Calculated properties

At the r2SCAN level, Al8Cu2MoW [P312, No. 149] shows a D(E) averaged from about 0.4 eV below to about 0.4 eV above E<sub>F</sub> of 0.548 states/eV per atom. At the HSE06 level, the (100) surface of Sr2Pt2Sn [C2/c] (9.8 Å film) (remark: doubtful) shows a D(E) averaged from about 0.2 eV below to about 0.2 eV above E<sub>F</sub> of 0.283 states/eV per atom. According to r2SCAN, Au on the Rh site (Au<sub>Rh</sub>) in V<sub>4</sub>Rh<sub>4</sub>Co [#139] (1 out of 12) has a D(E) averaged from about 0.4 eV below to about 0.4 eV above E<sub>F</sub> of 1.035 states/eV per atom. At the r2SCAN+D3(BJ) level, As on the Se site (AsSe) (site 6 of 7) in ordered HfSe<sub>1.75</sub>Te<sub>0.25</sub> [#156] (1 out of 21) shows a cell length a of 3.772 Å, a unit cell dimension c of 24.96 Å, an average nearest-neighbor distance at the 3-coordinate dopant site of 2.640 Å and a change in average atomic volume of -0.978 %.